Simulation summary

Crystal & Symmetry & Method & Result \\
\hline
AuCuS4Cl2 & No. 5 & r2SCAN+D3(BJ) & mean separation ⟨d⟩ between gold and its 4 closest neighbors 2.412 Å; mean separation ⟨d⟩ between copper and its 4 closest neighbors 2.266 Å \\
Au3CuF8 & No. 12 & r2SCAN+D3(BJ) & mean separation ⟨d⟩ between gold and its 4 closest neighbors 2.097 Å; mean separation ⟨d⟩ between copper and its 4 closest neighbors 1.892 Å \\
Cs2AgAuTiS4 & C222 & r2SCAN meta-GGA & mean separation ⟨d⟩ between gold and its 4 closest neighbors 2.526 Å \\
AuLiSrGeS2Se2 & No. 1 & DFT (PBEsol) & mean separation ⟨d⟩ between gold and its 4 closest neighbors 2.637 Å \\